DFT results

Task: estimate the RPBE result for the Σ3 (774)/(558) [1-10] asymmetric tilt GB in bcc Nb (remark: the same calculation in r2SCAN missed its lab check; may depend on the cell's size).
Answer: grain boundary energy 1.188 J/m2

Q: What does PBEsol give for the Σ59 (553)[1-10] symmetric tilt grain boundary in diamond-cubic Ge (remark: not checked against measurements; may depend on the cell's size)?
A: The grain boundary energy is 0.306 J/m2.

Q: What does r2SCAN give for the Σ3 (22-1)/(001)[1-10] asymmetric tilt grain boundary in rock-salt ZrN (remark: not checked against measurements; a lower structure may exist)?
A: The grain boundary energy is 1.766 J/m2 and the excess volume per area, ΔV/A is 0.63 Å.

Q: What does RPBE give for the Σ37 (610)[001] symmetric tilt grain boundary in bcc Mo (remark: the same calculation in r2SCAN missed its lab check)?
A: The grain boundary energy is 1.699 J/m2.

Task: estimate the RPBE result for the Σ3 (111)[1-10] symmetric tilt grain boundary in fluorite NiSi2 (remark: not checked against measurements).
Answer: grain boundary energy 0.629 J/m2

Q: What does r2SCAN give for the (011) twin boundary of monoclinic HfO₂ (remark: not checked against measurements; may depend on the cell's size)?
A: The grain boundary energy is 0.724 J/m2 and the GB excess volume per unit area is -0.14 Å.

Task: estimate the PBEsol result for (11-22)[1-100] symmetric tilt grain boundary in hcp Os (remark: the same calculation in r2SCAN missed its lab check).
Answer: grain boundary energy 0.945 J/m2

Q: What does r2SCAN give for the Σ31 (651)[-111] symmetric tilt grain boundary in rock-salt TiN (remark: not checked against measurements)?
A: The grain boundary energy is 2.243 J/m2 and the excess volume per area, ΔV/A is 0.45 Å.

Task: estimate the PBEsol result for the (11-25) twin boundary in WC-type MoP (remark: not checked against measurements).
Answer: grain boundary energy 2.112 J/m2

Task: estimate the r2SCAN result for the asymmetric 52.2° grain boundary (3 -4 0)/(2 -11 10) (Σ75) in CsCl-type RhAl (remark: not checked against measurements).
Answer: grain boundary energy 1.72 J/m2

Task: estimate the PBEsol result for the (213) TB in C11b MoSi₂ (remark: not checked against measurements).
Answer: grain boundary energy 1.014 J/m2

Q: What does r2SCAN give for the asymmetric 52.2° grain boundary (3 -4 0)/(2 -11 10) (Σ75) in fcc Al (remark: not checked against measurements)?
A: The grain boundary energy is 0.65 J/m2.

Task: estimate the RPBE result for Σ3 (331)/(5 5 11)[1-10] ATGB in fcc Cu (remark: the same calculation in r2SCAN missed its lab check).
Answer: grain boundary energy 0.272 J/m2

Task: estimate the RPBE result for the Σ35 (513)[11-2] symmetric tilt grain boundary in fcc Rh (remark: the same calculation in r2SCAN missed its lab check).
Answer: grain boundary energy 1.213 J/m2

Task: estimate the r2SCAN result for the asymmetric 61.9° grain boundary (1 -5 5)/(-7 -1 1) (Σ17) in fcc Au (remark: not checked against measurements).
Answer: grain boundary energy 0.28 J/m2

Task: estimate the r2SCAN result for the Σ3 (552)/(112)[1-10] asymmetric tilt grain boundary in CsCl-type IrAl (remark: not checked against measurements).
Answer: grain boundary energy 1.478 J/m2 and excess volume per area, ΔV/A 0.43 Å

Q: What does RPBE give for the (103) TB in C54 TiSi₂ (a, b, c in order of increasing length) (remark: not checked against measurements)?
A: The grain boundary energy is 0.697 J/m2.

Q: What does r2SCAN give for the Σ3 (110)/(114)[1-10] asymmetric tilt grain boundary in bcc W (remark: this method missed its lab check)?
A: The grain boundary energy is 2.157 J/m2 and the excess volume per area, ΔV/A is 0.26 Å.

Task: estimate the RPBE result for the Σ51 (772)[1-10] symmetric tilt grain boundary in bcc Ta (remark: the same calculation in r2SCAN missed its lab check; may depend on the cell's size).
Answer: grain boundary energy 1.226 J/m2

Task: estimate the r2SCAN result for the (32-52) boundary between twin-related grains of close-packed hexagonal Zr (remark: this method missed its lab check; may include another fault beside the boundary; a lower structure may exist; may depend on the cell's size).
Answer: grain boundary energy 0.621 J/m2 and excess volume per area, ΔV/A 0.04 Å

Task: estimate the PBEsol result for the Σ3 (55-7)/(-1-13)[1-10] asymmetric tilt grain boundary in diamond-cubic C (remark: not checked against measurements; a lower structure may exist; may depend on the cell's size).
Answer: grain boundary energy 2.438 J/m2

Task: estimate the RPBE result for the Σ39 (752)[-111] symmetric tilt grain boundary in CsCl-type RuAl (remark: not checked against measurements).
Answer: grain boundary energy 1.479 J/m2

Q: What does r2SCAN give for the Σ31 (7-32)[11-2] symmetric tilt grain boundary in fcc Ir (remark: this method missed its lab check)?
A: The grain boundary energy is 1.706 J/m2 and the excess volume per area, ΔV/A is 0.26 Å.

Q: What does RPBE give for the (-6 6 5)/(-7 7 1) asymmetric [110] tilt boundary with a misorientation of 24.7° in CsCl-structured NiAl (remark: not checked against measurements; a lower structure may exist)?
A: The grain boundary energy is 1.14 J/m2.

Q: What does RPBE give for the asymmetric 54.0° grain boundary (-2 -11 8)/(-4 -1 2) (Σ63) in fluorite CoSi2 (remark: not checked against measurements; may depend on the cell's size)?
A: The grain boundary energy is 1.1 J/m2.

Task: estimate the PBEsol result for the Σ17 (410)[001] symmetric tilt grain boundary in rutile TiO2 (remark: not checked against measurements; may depend on the cell's size).
Answer: grain boundary energy 1.057 J/m2

Q: What does HSE06 give for the Σ25 (430)[001] symmetric tilt grain boundary in diamond-cubic Si (remark: not checked against measurements; may depend on the cell's size)?
A: The grain boundary energy is 0.666 J/m2.

Task: estimate the RPBE result for the asymmetric 35.4° grain boundary (1 -4 1)/(-11 -4 5) (Σ27) in L12 Al3Sc (remark: not checked against measurements).
Answer: grain boundary energy 0.98 J/m2

Task: estimate the PBEsol result for the Σ33(225) STGB with tilt axis [1-10] in face-centred cubic Ag (remark: the same calculation in r2SCAN missed its lab check; a lower structure may exist; may depend on the cell's size).
Answer: grain boundary energy 0.462 J/m2

Q: What does r2SCAN give for the asymmetric 64° grain boundary (8 -9 1 12)/(3 2 -5 -18) in hcp Ru (remark: not checked against measurements)?
A: The grain boundary energy is 2.11 J/m2.

Task: estimate the PBEsol result for the 78° (5 1 3)/(-5 2 1) asymmetric grain boundary in MnP-type NiSi (remark: not checked against measurements).
Answer: grain boundary energy 1 J/m2

Task: estimate the r2SCAN result for the (431) twin boundary in θ-CuAl2 (remark: not checked against measurements; may include another fault beside the boundary).
Answer: grain boundary energy 0.469 J/m2 and excess volume per area, ΔV/A -0.03 Å